Relaxed structures from a DFT study of interstitial H in BeO (P63mc)

They can include metastable forms and reference structures, such as a clean host or a free molecule. Learned potentials proposed many of the starting structures, and made any amorphous part.

A periodic cell (Be112HO112, charge -1), relaxed in HSE06:
225
Lattice="-1.3454 -11.6513 4.3706 -9.4176 -6.9908 -4.3706 9.4176 2.3303 -8.7411" pbc="T T T"
O 0.001 -7.767 -11.456
O 1.346 -5.439 -11.457
O 2.69 -3.111 -11.46
O -1.34 -5.441 -11.431
Be 0.004 -6.216 -10.916
Be 1.35 -3.886 -10.92
O -1.342 -13.198 -9.27
O -0.006 -10.875 -9.277
O -1.341 -8.545 -9.267
O 1.348 -8.546 -9.275
O -2.69 -6.216 -9.264
O 0.005 -6.217 -9.266
O 2.694 -6.215 -9.275
O 1.349 -3.887 -9.27
O 4.034 -3.878 -9.278
O 5.378 -1.559 -9.27
Be -1.33 -14.751 -8.725
Be -0.003 -12.428 -8.743
Be -1.346 -10.099 -8.74
Be 1.342 -10.1 -8.744
Be -2.688 -7.769 -8.737
Be 0.008 -7.771 -8.733
Be 2.706 -7.776 -8.713
Be -4.038 -5.438 -8.736
Be -1.342 -5.439 -8.736
Be 1.353 -5.443 -8.734
Be 4.036 -5.433 -8.745
Be 0.003 -3.11 -8.741
Be 2.692 -3.105 -8.74
Be 5.38 -3.104 -8.743
Be 6.728 -0.794 -8.725
Be 8.071 1.554 -8.712
O 3.932 -10.158 -7.185
O 5.381 -7.647 -7.186
O -1.332 -14.752 -7.066
O -2.692 -12.429 -7.087
O -0.004 -12.428 -7.089
O 2.674 -12.446 -7.094
O -4.036 -10.099 -7.089
O -1.352 -10.098 -7.089
O 1.321 -10.102 -7.094
O -5.374 -7.768 -7.088
O -2.689 -7.768 -7.087
O 0.001 -7.768 -7.086
O 2.694 -7.77 -7.083
O -4.036 -5.437 -7.087
O -1.344 -5.438 -7.086
O 1.347 -5.438 -7.087
O 4.028 -5.413 -7.094
O 6.734 -5.413 -7.094
O 0.002 -3.112 -7.095
O 2.689 -3.1 -7.09
O 5.38 -3.103 -7.088
O 8.075 -3.104 -7.088
O 4.037 -0.775 -7.087
O 6.728 -0.792 -7.065
Be -1.343 -13.204 -6.551
Be 1.343 -13.21 -6.557
Be -5.381 -10.877 -6.557
Be -2.692 -10.876 -6.557
Be -0.005 -10.873 -6.557
Be 2.667 -10.888 -6.576
Be -4.033 -8.544 -6.555
Be -1.34 -8.544 -6.556
Be 1.372 -8.542 -6.557
Be -5.385 -6.212 -6.555
Be -2.69 -6.212 -6.554
Be 0.005 -6.216 -6.554
Be 2.702 -6.238 -6.558
Be 5.381 -6.187 -6.577
Be -1.346 -3.882 -6.552
Be 1.348 -3.888 -6.557
Be 4.033 -3.879 -6.556
Be 6.73 -3.879 -6.557
Be 2.693 -1.55 -6.557
Be -2.685 -15.533 -6.549
Be -4.036 -13.204 -6.55
Be 4.217 -8.649 -6.506
Be 5.382 -1.556 -6.549
Be 8.076 -1.556 -6.548
Be 6.727 0.77 -6.547
H 5.381 -9.321 -6.025
O -5.384 -15.536 -4.897
O -2.689 -15.536 -4.897
O -6.729 -13.204 -4.901
O -4.036 -13.203 -4.901
O -1.344 -13.203 -4.901
O 1.344 -13.204 -4.904
O -5.381 -10.874 -4.908
O -2.691 -10.874 -4.907
O -0.002 -10.873 -4.905
O 2.689 -10.874 -4.906
O -6.725 -8.545 -4.906
O -4.035 -8.542 -4.907
O -1.348 -8.543 -4.906
O 1.335 -8.543 -4.898
O -5.379 -6.213 -4.905
O -2.69 -6.211 -4.905
O -0.001 -6.212 -4.902
O 2.686 -6.208 -4.898
O 5.381 -6.214 -4.906
O -1.344 -3.881 -4.905
O 1.35 -3.886 -4.907
O 4.038 -3.883 -4.903
O 6.726 -3.882 -4.902
O 2.698 -1.555 -4.906
O 5.382 -1.554 -4.897
O 5.382 -10.923 -4.817
O 3.993 -8.52 -4.817
O 6.769 -8.521 -4.817
Be -6.731 -14.761 -4.37
Be -4.036 -14.76 -4.369
Be -5.383 -12.427 -4.37
Be -2.69 -12.427 -4.37
Be 0.003 -12.425 -4.372
Be 2.695 -12.424 -4.374
Be -6.729 -10.097 -4.372
Be -4.036 -10.096 -4.374
Be -1.344 -10.096 -4.372
Be 1.349 -10.095 -4.372
Be -8.076 -7.766 -4.372
Be -5.384 -7.765 -4.373
Be -2.689 -7.763 -4.373
Be -0.002 -7.768 -4.37
Be 2.675 -7.76 -4.354
Be -6.727 -5.44 -4.372
Be -4.035 -5.43 -4.368
Be -1.345 -5.43 -4.367
Be 1.347 -5.437 -4.371
Be 4.036 -5.443 -4.374
Be 6.726 -5.443 -4.374
Be 0.004 -3.108 -4.374
Be 2.693 -3.109 -4.371
Be 5.381 -3.109 -4.37
Be 1.349 -0.779 -4.373
Be 4.037 -0.778 -4.367
Be 4.038 -10.097 -4.342
Be 5.381 -7.771 -4.343
O -8.073 -17.091 -2.717
O -6.73 -14.764 -2.725
O -4.036 -14.761 -2.723
O -8.078 -12.427 -2.726
O -5.385 -12.429 -2.728
O -2.688 -12.429 -2.728
O 0.005 -12.424 -2.726
O -6.729 -10.097 -2.726
O -4.036 -10.094 -2.731
O -1.344 -10.095 -2.726
O 1.344 -10.097 -2.716
O 4.031 -10.102 -2.69
O -5.385 -7.764 -2.728
O -2.688 -7.763 -2.728
O -0.005 -7.767 -2.717
O 2.676 -7.762 -2.695
O 5.381 -7.763 -2.691
O -4.036 -5.436 -2.72
O -1.345 -5.435 -2.719
O 1.346 -5.44 -2.717
O 4.036 -5.439 -2.717
O -2.69 -3.102 -2.713
O 0.017 -3.125 -2.724
O 2.696 -3.11 -2.72
O 1.371 -0.783 -2.724
Be -8.079 -15.539 -2.186
Be -5.381 -15.533 -2.181
Be -9.421 -13.209 -2.186
Be -6.736 -13.21 -2.198
Be -4.036 -13.206 -2.19
Be -1.337 -13.209 -2.198
Be -8.071 -10.874 -2.182
Be -5.384 -10.873 -2.19
Be -2.69 -10.873 -2.19
Be -0.002 -10.872 -2.182
Be 2.688 -10.875 -2.176
Be -6.726 -8.546 -2.183
Be -4.036 -8.534 -2.199
Be -1.349 -8.544 -2.182
Be 1.339 -8.544 -2.178
Be 4.03 -8.542 -2.178
Be -5.379 -6.209 -2.187
Be -2.69 -6.206 -2.188
Be -0.004 -6.211 -2.185
Be 2.687 -6.214 -2.18
Be -4.021 -3.862 -2.189
Be -1.36 -3.862 -2.188
Be 1.347 -3.889 -2.187
Be 0.023 -1.567 -2.206
Be 2.697 -1.553 -2.186
O -6.75 -13.218 -0.568
O -4.036 -13.206 -0.558
O -1.322 -13.217 -0.568
O -5.383 -10.873 -0.559
O -2.69 -10.873 -0.559
O -4.036 -8.517 -0.569
O -9.409 -17.867 -0.528
O -8.077 -15.539 -0.536
O -5.383 -15.532 -0.534
O -0.002 -10.877 -0.534
O 2.688 -10.876 -0.526
O -1.35 -8.544 -0.534
O 1.34 -8.548 -0.529
O -2.689 -6.208 -0.537
O 0 -6.217 -0.534
O -1.34 -3.89 -0.529
O 1.347 -3.884 -0.535
O 0.001 -1.554 -0.535
Be -6.732 -14.76 -0.003
Be -4.036 -14.741 0.028
Be -5.403 -12.44 -0.034
Be -2.67 -12.44 -0.034
Be -4.036 -10.073 -0.034
Be -1.361 -10.106 0.028
Be 1.337 -10.101 0.007
Be -2.692 -7.762 -0.003
Be -0.007 -7.772 0.005
Be -1.343 -5.435 -0.001
Be 1.341 -5.436 -0.001
Be -0.003 -3.104 -0.002
O -2.587 -12.488 1.556
O -1.349 -10.1 1.657
O -0.001 -7.768 1.652
Be -4.036 -12.995 2.236
Be -2.872 -10.979 2.236
Be -0.026 -10.873 2.183
Be -1.357 -8.568 2.182

A periodic cell (Be112HO112, net moment 1 μB), relaxed in HSE06:
225
Lattice="-1.3454 -11.6513 4.3706 -9.4176 -6.9908 -4.3706 9.4176 2.3303 -8.7411" pbc="T T T"
O 0.002 -7.769 -11.451
O -1.345 -5.435 -11.451
O 1.352 -5.434 -11.451
O 2.691 -3.106 -11.46
Be 0.004 -6.212 -10.922
Be 1.347 -3.881 -10.923
O -1.345 -13.204 -9.274
O 0.001 -10.875 -9.272
O -1.345 -8.545 -9.272
O 1.347 -8.545 -9.272
O -2.691 -6.214 -9.273
O 0.001 -6.214 -9.273
O 2.692 -6.215 -9.273
O 1.346 -3.883 -9.274
O 4.036 -3.884 -9.275
O 5.38 -1.554 -9.276
Be -1.344 -14.757 -8.741
Be 0 -12.428 -8.74
Be -1.345 -10.098 -8.739
Be 1.347 -10.098 -8.739
Be -2.691 -7.768 -8.74
Be 0.001 -7.768 -8.739
Be 2.692 -7.768 -8.739
Be -4.037 -5.438 -8.741
Be -1.345 -5.437 -8.741
Be 1.346 -5.438 -8.741
Be 4.036 -5.437 -8.74
Be 0 -3.106 -8.742
Be 2.691 -3.106 -8.741
Be 5.381 -3.109 -8.741
Be 6.716 -0.783 -8.722
O -1.345 -14.758 -7.089
O -2.691 -12.428 -7.089
O -0.002 -12.428 -7.089
O 2.683 -12.428 -7.091
O -4.034 -10.098 -7.089
O -1.345 -10.098 -7.089
O 1.345 -10.097 -7.089
O 4.036 -10.098 -7.09
O -5.381 -7.768 -7.089
O -2.69 -7.767 -7.089
O 0 -7.767 -7.089
O 2.691 -7.768 -7.089
O 5.378 -7.76 -7.091
O -4.037 -5.439 -7.092
O -1.345 -5.438 -7.092
O 1.346 -5.438 -7.092
O 4.036 -5.435 -7.09
O 6.726 -5.437 -7.089
O 0.001 -3.107 -7.093
O 2.693 -3.106 -7.092
O 5.382 -3.107 -7.089
O 8.073 -3.114 -7.08
O 4.036 -0.776 -7.089
O 6.725 -0.778 -7.081
Be -2.691 -15.532 -6.552
Be -4.036 -13.205 -6.556
Be -1.346 -13.204 -6.556
Be 1.342 -13.204 -6.556
Be -5.378 -10.875 -6.556
Be -2.69 -10.874 -6.556
Be 0 -10.874 -6.556
Be 2.69 -10.875 -6.555
Be -4.035 -8.544 -6.556
Be -1.345 -8.544 -6.556
Be 1.345 -8.544 -6.555
Be 4.036 -8.543 -6.555
Be -5.382 -6.215 -6.556
Be -2.691 -6.214 -6.557
Be 0 -6.214 -6.557
Be 2.691 -6.214 -6.556
Be 5.38 -6.211 -6.555
Be -1.345 -3.885 -6.561
Be 1.349 -3.885 -6.562
Be 4.036 -3.883 -6.556
Be 6.726 -3.886 -6.552
Be 2.69 -1.553 -6.556
Be 5.379 -1.555 -6.551
Be 8.072 -1.557 -6.551
Be 6.723 0.778 -6.551
O -5.382 -15.534 -4.903
O -2.691 -15.534 -4.903
O -6.726 -13.205 -4.905
O -4.036 -13.204 -4.906
O -1.346 -13.204 -4.905
O 1.344 -13.204 -4.905
O -5.38 -10.875 -4.905
O -2.691 -10.874 -4.906
O -0.002 -10.874 -4.905
O 2.684 -10.873 -4.903
O 5.354 -10.859 -4.873
O -6.721 -8.543 -4.903
O -4.034 -8.544 -4.905
O -1.345 -8.543 -4.905
O 1.344 -8.543 -4.904
O 4.032 -8.54 -4.903
O 6.727 -8.542 -4.905
O -5.382 -6.215 -4.905
O -2.691 -6.213 -4.905
O 0 -6.213 -4.905
O 2.691 -6.214 -4.906
O 5.382 -6.213 -4.904
O -1.345 -3.885 -4.913
O 1.353 -3.887 -4.916
O 4.038 -3.884 -4.905
O 6.727 -3.884 -4.902
O 2.691 -1.554 -4.905
O 5.381 -1.554 -4.902
Be -6.728 -14.758 -4.371
Be -4.037 -14.758 -4.371
Be -5.382 -12.428 -4.372
Be -2.691 -12.427 -4.373
Be 0 -12.427 -4.372
Be 2.688 -12.427 -4.37
Be -6.724 -10.097 -4.37
Be -4.036 -10.097 -4.372
Be -1.346 -10.097 -4.372
Be 1.341 -10.097 -4.37
Be 4.017 -10.087 -4.358
Be 6.727 -10.085 -4.352
Be -8.053 -7.757 -4.358
Be -5.378 -7.767 -4.37
Be -2.69 -7.767 -4.371
Be -0.001 -7.766 -4.371
Be 2.689 -7.765 -4.37
Be 5.38 -7.766 -4.37
Be -4.037 -5.438 -4.373
Be -1.345 -5.436 -4.373
Be 1.347 -5.438 -4.373
Be 4.037 -5.437 -4.371
Be 6.727 -5.437 -4.369
Be 0.008 -3.111 -4.391
Be 2.693 -3.108 -4.373
Be 5.382 -3.107 -4.369
Be 1.345 -0.777 -4.372
Be 4.035 -0.777 -4.369
O -2.727 -3.128 -2.755
O 0.037 -3.128 -2.755
O -8.072 -17.089 -2.719
O -6.729 -14.758 -2.722
O -4.037 -14.758 -2.722
O -8.072 -12.428 -2.718
O -5.382 -12.427 -2.722
O -2.691 -12.427 -2.723
O 0.001 -12.427 -2.722
O -6.727 -10.098 -2.718
O -4.037 -10.097 -2.722
O -1.345 -10.096 -2.722
O 1.343 -10.097 -2.719
O 4.029 -10.095 -2.71
O -5.381 -7.769 -2.719
O -2.69 -7.768 -2.72
O 0 -7.767 -2.72
O 2.69 -7.768 -2.719
O 5.381 -7.768 -2.718
O -4.041 -5.443 -2.72
O -1.345 -5.437 -2.719
O 1.35 -5.443 -2.721
O 4.037 -5.438 -2.72
O 2.699 -3.108 -2.72
O 1.346 -0.777 -2.719
Be -8.072 -15.535 -2.186
Be -5.385 -15.537 -2.191
Be -9.415 -13.207 -2.181
Be -6.726 -13.205 -2.186
Be -4.037 -13.204 -2.191
Be -1.345 -13.204 -2.191
Be -8.069 -10.876 -2.18
Be -5.381 -10.874 -2.186
Be -2.691 -10.871 -2.192
Be -0.001 -10.874 -2.186
Be 2.687 -10.874 -2.181
Be -6.724 -8.545 -2.182
Be -4.036 -8.544 -2.186
Be -1.345 -8.544 -2.186
Be 1.345 -8.544 -2.185
Be 4.034 -8.543 -2.182
Be -5.383 -6.217 -2.185
Be -2.691 -6.215 -2.185
Be 0.001 -6.214 -2.185
Be 2.693 -6.216 -2.185
Be -4.049 -3.891 -2.191
Be -1.345 -3.881 -2.196
Be 1.359 -3.891 -2.191
Be -0.002 -1.554 -2.196
Be 2.692 -1.554 -2.185
H -1.345 -2.33 -1.53
O -9.414 -17.86 -0.533
O -8.073 -15.534 -0.535
O -5.389 -15.539 -0.545
O -6.726 -13.205 -0.534
O -4.037 -13.204 -0.543
O -1.344 -13.204 -0.543
O -5.381 -10.875 -0.535
O -2.691 -10.866 -0.546
O -0.001 -10.875 -0.535
O 2.689 -10.876 -0.532
O -4.037 -8.544 -0.535
O -1.345 -8.544 -0.535
O 1.346 -8.546 -0.534
O -2.693 -6.219 -0.533
O 0.002 -6.22 -0.533
O -1.345 -3.915 -0.502
O 1.347 -3.885 -0.535
O 0.027 -1.538 -0.502
Be -8.07 -17.085 0
Be -6.729 -14.758 -0.002
Be -4.044 -14.763 -0.02
Be -5.381 -12.428 -0.002
Be -2.691 -12.419 -0.02
Be -4.037 -10.096 -0.002
Be -1.345 -10.096 -0.002
Be 1.345 -10.099 0.001
Be -2.692 -7.77 0
Be 0.002 -7.771 0
Be -1.345 -5.459 0.012
Be 1.346 -5.439 0.001
Be 0.011 -3.114 0.019
O -2.691 -12.386 1.616
O -1.342 -10.091 1.65
O 0.001 -7.767 1.652
Be -4.034 -13.206 2.175
Be -2.691 -10.859 2.18
Be 0 -10.873 2.186
Be -1.344 -8.541 2.186

A periodic cell (Be112HO112, charge +1), relaxed in HSE06:
225
Lattice="-1.3454 -11.6513 4.3706 -9.4176 -6.9908 -4.3706 9.4176 2.3303 -8.7411" pbc="T T T"
O 2.689 -3.105 -11.458
O 0 -7.779 -11.428
O -1.355 -5.43 -11.427
O 1.355 -5.43 -11.427
Be 0 -6.214 -10.893
Be 1.348 -3.872 -10.905
O -1.345 -13.211 -9.274
O -0.002 -10.876 -9.273
O -1.347 -8.547 -9.264
O 1.348 -8.546 -9.265
O -2.693 -6.215 -9.266
O 0 -6.215 -9.262
O 2.694 -6.214 -9.266
O 1.344 -3.879 -9.261
O 4.037 -3.881 -9.275
O 5.389 -1.55 -9.277
Be -1.345 -14.757 -8.733
Be -0.002 -12.428 -8.739
Be -1.346 -10.102 -8.734
Be 1.34 -10.101 -8.735
Be -2.688 -7.77 -8.733
Be 0 -7.772 -8.731
Be 2.69 -7.767 -8.733
Be -4.035 -5.434 -8.737
Be -1.348 -5.439 -8.735
Be 1.348 -5.439 -8.735
Be 4.037 -5.432 -8.737
Be 2.696 -3.105 -8.742
Be 5.383 -3.105 -8.741
Be 4.041 -0.774 -8.745
Be 6.728 -0.777 -8.735
O -1.345 -14.759 -7.083
O -2.69 -12.429 -7.087
O -0.001 -12.429 -7.087
O 2.692 -12.428 -7.089
O -4.037 -10.098 -7.089
O -1.346 -10.1 -7.085
O 1.346 -10.1 -7.086
O 4.041 -10.1 -7.091
O -5.386 -7.769 -7.091
O -2.693 -7.769 -7.086
O 0 -7.77 -7.085
O 2.694 -7.77 -7.086
O 5.386 -7.77 -7.091
O -4.04 -5.438 -7.088
O -1.347 -5.44 -7.089
O 1.347 -5.441 -7.089
O 4.039 -5.438 -7.087
O 6.728 -5.438 -7.09
O 0 -3.1 -7.068
O 2.697 -3.108 -7.093
O 5.384 -3.106 -7.09
O 8.072 -3.106 -7.089
O 4.041 -0.775 -7.095
O 6.731 -0.775 -7.087
Be -4.036 -13.202 -6.554
Be -1.345 -13.202 -6.553
Be 1.345 -13.202 -6.554
Be -5.378 -10.875 -6.557
Be -2.691 -10.875 -6.555
Be 0 -10.875 -6.554
Be 2.689 -10.875 -6.556
Be -4.035 -8.546 -6.555
Be -1.346 -8.546 -6.553
Be 1.346 -8.546 -6.553
Be 4.037 -8.545 -6.554
Be -5.382 -6.214 -6.555
Be -2.695 -6.218 -6.555
Be 0 -6.219 -6.555
Be 2.695 -6.218 -6.555
Be 5.384 -6.213 -6.554
Be -1.36 -3.894 -6.572
Be 1.36 -3.894 -6.572
Be 4.044 -3.886 -6.557
Be 6.728 -3.885 -6.554
Be 2.708 -1.558 -6.575
Be 5.385 -1.555 -6.556
Be -2.693 -15.523 -6.535
Be 8.065 -1.562 -6.535
Be 6.717 0.774 -6.536
O -5.382 -15.534 -4.905
O -2.689 -15.53 -4.891
O -6.728 -13.201 -4.906
O -4.037 -13.201 -4.901
O -1.345 -13.203 -4.896
O 1.346 -13.202 -4.901
O -5.389 -10.87 -4.907
O -2.694 -10.876 -4.901
O 0.001 -10.876 -4.9
O 2.695 -10.874 -4.906
O 5.393 -10.869 -4.905
O 6.728 -8.555 -4.904
O -6.738 -8.538 -4.905
O -4.04 -8.545 -4.905
O -1.346 -8.544 -4.904
O 1.347 -8.545 -4.904
O 4.04 -8.546 -4.903
O -5.385 -6.214 -4.904
O -2.695 -6.219 -4.904
O 0 -6.215 -4.903
O 2.696 -6.219 -4.904
O 5.384 -6.216 -4.904
O -1.359 -3.9 -4.922
O 1.36 -3.9 -4.922
O 4.04 -3.885 -4.905
O 6.728 -3.887 -4.903
O 2.713 -1.556 -4.924
O 5.388 -1.554 -4.904
Be -6.725 -14.754 -4.371
Be -4.041 -14.756 -4.372
Be -1.345 -14.755 -4.365
Be -5.385 -12.424 -4.374
Be -2.692 -12.426 -4.374
Be 0.002 -12.426 -4.374
Be -6.728 -10.097 -4.364
Be -4.04 -10.096 -4.374
Be -1.346 -10.095 -4.376
Be 1.348 -10.096 -4.374
Be 4.029 -10.096 -4.369
Be -5.374 -7.765 -4.369
Be -2.692 -7.771 -4.371
Be 0 -7.771 -4.371
Be 2.692 -7.771 -4.37
Be 5.377 -7.761 -4.368
Be -1.354 -5.458 -4.372
Be 1.355 -5.458 -4.372
Be -4.039 -5.439 -4.37
Be 4.04 -5.44 -4.37
Be 6.728 -5.438 -4.368
Be 0 -3.228 -4.439
Be 2.705 -3.114 -4.378
Be 5.387 -3.109 -4.369
Be 4.059 -0.773 -4.372
Be 6.66 -10.058 -4.298
Be -8.005 -7.727 -4.297
Be 0 -1.553 -3.084
O 0 -3.113 -2.775
O 1.351 -0.772 -2.775
O -8.077 -17.09 -2.721
O -6.729 -14.758 -2.72
O -4.042 -14.759 -2.723
O -8.073 -12.427 -2.719
O -5.386 -12.425 -2.724
O -2.686 -12.43 -2.702
O -0.005 -12.43 -2.702
O -6.73 -10.095 -2.716
O -4.04 -10.095 -2.724
O -1.346 -10.092 -2.725
O 1.349 -10.095 -2.724
O 4.038 -10.098 -2.719
O -5.382 -7.766 -2.719
O -2.691 -7.765 -2.72
O 0.001 -7.764 -2.72
O 2.692 -7.766 -2.72
O 5.383 -7.766 -2.716
O -4.036 -5.436 -2.72
O -1.345 -5.432 -2.721
O 1.346 -5.432 -2.721
O 4.036 -5.435 -2.719
O -2.686 -3.104 -2.725
O 2.686 -3.104 -2.725
Be -8.074 -15.532 -2.185
Be -5.389 -15.538 -2.187
Be -9.419 -13.205 -2.182
Be -6.731 -13.206 -2.186
Be -4.053 -13.209 -2.204
Be -1.345 -13.203 -2.215
Be -8.065 -10.882 -2.165
Be -5.384 -10.873 -2.187
Be -2.694 -10.856 -2.205
Be 0.003 -10.857 -2.205
Be 2.692 -10.872 -2.188
Be -6.716 -8.546 -2.165
Be -4.036 -8.54 -2.187
Be -1.345 -8.537 -2.189
Be 1.348 -8.54 -2.188
Be 4.036 -8.543 -2.184
Be -5.381 -6.212 -2.184
Be -2.693 -6.213 -2.185
Be 0 -6.214 -2.186
Be 2.693 -6.214 -2.186
Be -4.039 -3.885 -2.186
Be -1.353 -3.884 -2.19
Be 1.353 -3.883 -2.19
Be 2.694 -1.559 -2.19
H 0.001 -1.552 -1.29
O -4.058 -13.207 -0.553
O -2.699 -10.853 -0.554
O 0.008 -10.853 -0.554
O -9.418 -17.876 -0.534
O -8.075 -15.536 -0.534
O -5.385 -15.536 -0.535
O -6.733 -13.206 -0.534
O -5.382 -10.873 -0.534
O 2.692 -10.873 -0.534
O -4.038 -8.538 -0.535
O -1.345 -8.54 -0.536
O 1.348 -8.538 -0.535
O -2.69 -6.211 -0.535
O 0 -6.211 -0.534
O -1.335 -3.877 -0.535
O 1.335 -3.877 -0.535
O -1.345 -13.203 -0.426
O 0 -1.553 -0.337
Be -2.796 -12.366 -0.069
Be 0.105 -12.366 -0.069
Be -8.067 -17.081 0.003
Be -6.731 -14.759 0.001
Be -4.05 -14.765 -0.007
Be -5.404 -12.425 -0.001
Be -4.049 -10.079 -0.001
Be -1.345 -10.081 -0.007
Be 1.359 -10.079 -0.002
Be -2.691 -7.763 0
Be 0.001 -7.764 0
Be -1.348 -5.445 0.002
Be 1.347 -5.445 0.001
Be 0 -3.185 0.072
O -2.697 -12.424 1.596
O -1.345 -10.102 1.646
O -0.001 -7.768 1.651
Be -4.04 -13.21 2.181
Be -2.687 -10.868 2.182
Be -0.004 -10.867 2.181
Be -1.345 -8.54 2.186
